Sn₄Zn₄La₃ (Immm, No. 71) / r2SCAN / ωp: 2.92 eV / r.m.s. Fermi speed: 4.87 ×10⁵ m/s / product of resistivity and mean free path: 29.4 ×10⁻¹⁶ Ω m² / minimum plasma energy ħω_p: 2.66 eV / maximum Drude plasma frequency: 3.08 eV / best-axis ρλ: 26.3 ×10⁻¹⁶ Ω m²
Nb₂C (P-3m1, No. 164) / r2SCAN / ωp: 3.10 eV / r.m.s. Fermi speed: 4.51 ×10⁵ m/s / product of resistivity and mean free path: 25.4 ×10⁻¹⁶ Ω m² / minimum plasma energy ħω_p: 3.01 eV / maximum Drude plasma frequency: 3.28 eV / best-axis ρλ: 23.1 ×10⁻¹⁶ Ω m²
C₈H₁₆MnN₈O₆ (P2₁/c, No. 14) / r2SCAN+rVV10 / VB1–VB2 splitting in the spin channel of the VBM: 0.00 eV / ΔE to VB top of opposite spin: 1.26 eV
AuSr₄Ba (C2/c, No. 15) / r2SCAN / d ln μ/d ln V of the magnetic moment μ: -0.36 / inverse volume compressibility: 13.8 GPa
GaLaGe₂ (P-3m1, No. 164) / r2SCAN / La 5d orbital occupancy per atom: 2.1 / La 5d-band center vs. EF (occupied states): -2.56 eV / La 4f orbital occupancy per atom: 0.2 / La 4f-band center vs. EF (occupied states): -1.52 eV / Ga 4s orbital occupancy per atom: 1.1 / Ga 4s-band center vs. EF (occupied states): -6.76 eV
NpRbSeS (R3m, No. 160) / HSE06 / computed band gap: 1.55 eV
Na₃RhN₆O₁₂ (R-3m, No. 166) / r2SCAN / electron eff. mass (ab plane): 7.6 m₀ / me*[001]: 12 m₀
Ga₄Ti₂Ho (I4/mmm, No. 139) / r2SCAN / mean Ti spin magnetic moment including the spin polarization it induces: 0.89 μB
Nb₃LaBa₃O₁₂ (R3m, No. 160) / r2SCAN / mean atomic volume: 13.9 Å3/atom
NiHfGe (F-43m, No. 216) / r2SCAN with spin–orbit coupling / Eg (r2SCAN+SOC): 0.65 eV
Y₆AsSe₅ (C2/m, No. 12) / r2SCAN / average Bader charge of Y: 1.71 e / average Bader charge of As: -2.15 e / average Bader charge of Se: -1.62 e
TlRu₂Th₂ (Cmmm, No. 65) / r2SCAN / ΔHf: -0.48 eV per atom